Computed values

* Ba3WO6 (R-3): rSCAN (remark: doubtful: it includes the strain energy of another functional's geometry) E<sub>f</sub> -2.84 eV atom⁻¹